Computed values

LAK with a full core hole on r2SCAN geometries predicts that the mean spectrum of 64 random O atoms in a-InGaZnO4 (1 eV-broadened spectrum of the pristine material, energy-calibrated to the exp. ZnO peak) (remark: such values missed their lab check; a learned potential made the glass) has a leading-edge position of the O K-edge XAS at σ_abs = 0.25 Mb of 532.02 eV, a centroid energy of the O K-edge absorption spectrum between 528 and 548 eV of 538.54 eV and an energy of the sole O K-edge XANES peak of 534.4 eV.